Computed values

ZnSnN2 in Ima2
functional: r2SCAN
remark: doubtful
near-Fermi-level density of states (DOS, window half-width ≈ 0.2 eV): 0.022 states/eV per atom

MgCd2S3 in P63mc
functional: HSE06@PBE
calculated lowest direct bandgap: 2.496 eV

Fe2GaSb in P21, -1.6% biaxial strain in the (001) plane
functional: SevenNet-0 (machine-learned potential)
mean atomic volume: 14.4 Å3/atom

SbTe2I in No. 51
functional: PET-MAD-S 1.6 (machine-learned potential)
remark: without LO-TO splitting
highest phonon wavenumber at q = 0 (without LO–TO splitting): 180 cm⁻¹

Hf2Ti2VN5 in No. 12, +2% biaxial strain in (001), no Poisson relaxation
functional: MACE-MPA-0 (machine-learned potential)
energy relative to the unstrained structure: 14.83 meV per atom
average in-plane stress (tensile positive): 10.86 GPa

Ga4AlAs5 in R3m
functional: PBE
conduction-band effective mass: 0.02 m₀

CaZrPb2Si2 in No. 44
functional: PBEsol
remark: doubtful: it includes the strain energy of another functional's geometry
formation energy from the elements: -0.08 eV atom⁻¹

La4FeCuO8 in No. 65, (010)-plane biaxial strain: +0.8%
functional: PET-OMat-S (machine-learned potential)
mean atomic volume: 14.9 Å3/atom